DFT results

monoclinic ZrO2(-111) hydroxylated to 4.5 bridged OH groups/nm², surface Zr atom (bonded to 7 O, and to F of the adsorbate; 0.9 Å below the adsorbate-free surface's top heavy atom) beside reacted XeF2 (split into Xe (with no bond to the surface) and 2 × F (on Zr)), coverage 0.75 per nm² / r²SCAN+rVV10 (remark: other products may be lower) / minimum Zr–O bond length: 2.14 Å / max. Zr-O bond distance: 2.42 Å / zirconium–fluorine bond distance to the adsorbate: 1.94 Å